* clean GaN(10-10), reaction Mg(C5H5)2(g) → MgC5H5* + C5H5* (dissociative adsorption; MgC5H5 goes to the N atom and C5H5 to the Ga atom) at two top atoms that face each other across a trough (bare Ga and bare N), 1.32 nm² cell: transition-state theory on HSE06-D3(BJ)//r²SCAN+rVV10 (remark: r2SCAN+rVV10 missed its lab check on barriers; a higher saddle may lie on the way; a lower path may exist; crowded by its periodic images; the saddle covers only a later part of the step) log10 of the rate constant of crossing the barrier in s⁻¹ (from the start of the path, 700 °C) 10.8, log10 of the rate constant of crossing the barrier in s⁻¹ (from the start of the path, 900 °C) 11.2, log10 of the rate constant of crossing the barrier in s⁻¹ (from the start of the path, 1100 °C) 11.5
* bare Ir(111), band of the antisymmetric C-H stretch of CH2 bonded to C and Ir (one mode per cell) at the reacting site after the step ZnEt2 → ZnEt* + Et*, 1.0 nm² cell: r²SCAN+rVV10 (remark: noisy force constants; the product may have lower forms) Cartesian force constant between the bond's two atoms (along the bond) 29.4 eV/Å²
* otherwise clean (110)-oriented InAs surface, reaction H* + H* → H2(g) (recombinative desorption) at two bonded surface atoms (In-H and As-H), 1.57 nm² slab cell: transition-state theory on ωB97M-V//r²SCAN+rVV10 (remark: r2SCAN+rVV10 missed its lab check on barriers) log10 of the rate constant of crossing the barrier in s⁻¹ (400 °C) 1.1, log10 of the rate constant of crossing the barrier in s⁻¹ (550 °C) 3.3, log10 of the rate constant of crossing the barrier in s⁻¹ (700 °C) 4.8
* *MoO2Br2 → *MoOBr2 + *O on Mo(321) predosed with hydrogen to 10.8 atoms nm⁻², simulation cell of 1.11 nm² in the surface plane: harmonic transition-state theory on rev-vdW-DF2 (remark: this method missed its lab check on clean surfaces' barriers; may be too fast, as any rise to the separated fragments isn't counted; further bonds break past the saddle) log10 of the reaction probability per collision from the gas (300 °C, if the layer doesn't block it) 0.0
* hexagonal molybdenum monocarbide (space group P-6m2), Re interstitial: optB86b-vdW on r²SCAN geometries (remark: not checked against measurements; it pushes an atom of Mo off its site) solution energy (against bulk Re) 9.03 eV
* amorphous Ga-Zn oxide (Ga:Zn = 1:5), Zn atom (neighbours O at 1.88, 1.89 and 1.94 Å; nearest metal Zn at 2.80 Å; 2.35 Å from the defect) at an O vacancy (charge +2; the missing O was bonded to 1 Ga and 3 Zn; nearest metals Zn at 1.8 Å, Zn at 2.1 Å, Zn at 2.3 Å, Ga at 2.5 Å and Zn at 3.2 Å): HSE06 ΔSCF on r²SCAN geometries (remark: not checked against measurements; a learned potential made the glass; without the cell's charged background, about 0.2 eV higher per unit of positive charge) core-level Zn 2p binding-energy shift (relative to its element's mean in the defect-free film) 0.94 eV
* rhombohedral lead zirconate titanate 50/50 (space group R3m), substitutional Ag on the Zr site: r²SCAN with HSE06 band edges (remark: less sure for a partly filled d or f shell; the host's gap is unsure) transition level above valence band (+3/0) 0.61 eV, transition level below conduction band (+3/0) 3.27 eV, transition level above valence band (0/-1) 0.73 eV, transition level below conduction band (0/-1) 3.15 eV, transition level above valence band (-1/-2) 0.98 eV, transition level below conduction band (-1/-2) 2.89 eV
* wurtzite AlN co-doped with Be (8.33% of cation sites) and Sn (8.33% of cation sites), stress-free, single Al40Be4Sn4N48 special quasirandom structure, collective polarization reversal through the hexagonal-BN-like intermediate: r²SCAN+rVV10 (remark: this method missed its lab check; real films switch at far lower fields) intrinsic coercive field from the path's steepest slope (forward) 27.1 MV/cm, intrinsic coercive field from the path's steepest slope (backward) 28.1 MV/cm
* hydroxylated α-cristobalite SiO2(101) (single silanols, 4.9 OH/nm²), band of the antisymmetric C-H stretch of CH3 bonded to N (the lower in wavenumber of 2 such; 6 modes per cell) at the reacting site after the step Ge-O-H* + Hf(NMe2)4 → Ge-O-Hf(NMe2)3* + HNMe2 (earlier: GeCl4 binds at O-H and loses Cl as HCl, then H2O replaces the grafted group's Cl with OH, releasing HCl (three times)), lateral cell size 1.6 nm²: r²SCAN+rVV10 (remark: not checked against measurements; the product may have lower forms) infrared intensity (per cell, field normal to the surface) 110 km/mol
* a 4-atom Nb cluster on Ru(0001), with a full layer of H in fcc hollows, lowest form found, unreacted with the surface: RPBE (remark: the same calculation in r2SCAN+rVV10 missed its lab check; a larger cell may hold a lower, longer shape; rests on an intact structure that is metastable against reacting with the surface) binding energy per atom against isolated adatoms (positive if bound) 0.22 eV, energy to detach one atom as an isolated adatom 0.71 eV, energy per atom relative to the bulk metal 1.41 eV, binding energy per atom against free atoms (positive if bound) 4.98 eV, energy to split into adsorbed clusters of 2 and 2 atoms 1.62 eV
* interstitial O near the SiO2/Si(111) interface, 2.9 Å into the amorphous SiO2 from interface 1, bonded to 1 O + 1 Si at charge 0, bonded to 2 Si at charge -2, Fermi level at the VBM of Si, against O2 molecules: HISS (remark: one site in one model; not checked against measurements) formation energy (charge 0) 1.55 eV, formation energy (charge -1) 2.27 eV
* α-aluminum(III) oxide (space group R-3c), oxygen divacancy, N↑ − N↓ equivalent to 1 μB at q = +3 and 0 μB at q = +2: DD-r²SCAN (remark: one charge is never the lowest (negative U); a lower electronic state was found; the pair isn't bound at some charges; such values missed their lab check) vertical emission energy if radiative (electron capture at charge +3) 4.83 eV, vertical photoionization energy (electron release from charge +2) 7.71 eV, vertical emission energy if radiative (hole capture at charge +2) 2.44 eV, vertical photoionization energy (hole release from charge +3) 5.32 eV
* wurtzite-structure ZnO with 4.17% cation-site occupancy by zirconium and 4.17% charge-compensating metal-site vacancies, zero external stress, random alloy modelled by one Zn44Zr2O48 SQS: DFT (r2SCAN) (remark: not checked against measurements) lattice constant a 3.257 Å, lattice constant c 5.162 Å
* β-Si3N4(0001) surface with 6.0 NH2/nm² and 6.0 NH/nm², reaction N-SiH(NMe2)2* + N → N-SiH(NMe2)(NMeCH2)* + NH (hydrogen abstraction by a radical; following N-H* + SiH(NMe2)3 → N-SiH(NMe2)2* + HNMe2; the grafted Si is bonded to one NH of the surface), periodic cell with a 1.50 nm² cross section: r²SCAN+rVV10 (remark: not checked against measurements) activation barrier (from the adsorbed state) 0.48 eV, transition-state energy (relative to the separated reactants) 0.29 eV, reverse barrier (from the adsorbed products) 0.29 eV, overall barrier (largest rise from any state to a later one, desorption included) 0.58 eV
* substrate-free HfO2 film 6 cation layers thick, cut parallel to the (-111) plane of the monoclinic P21/c crystal, with 2 H2O taken up on each face, doped with 1 Al for Hf and 1 interstitial H per 44 Å² cell, dopants in the second cation layer: r²SCAN on r²SCAN+rVV10 geometries (remark: not checked against measurements; sensitive to the arrangement of H) change on doping in the vacuum-level step (face near the dopants minus far face) -0.13 eV
* subsurface interstitial H under the Si-terminated MnP-type RhSi(011) surface, axes b < a < c, the most weakly bound atom of an adsorbed layer of 10.1 H atoms/nm² (8 per cell), with the others left on the surface, most stable site 2.15 to 4.3 Å deep: r²SCAN+rVV10 on rescaled rev-vdW-DF2 geometries (remark: the same calculation in rev-vdW-DF2 missed its lab check on pure metals) energy relative to H on the surface 1.23 eV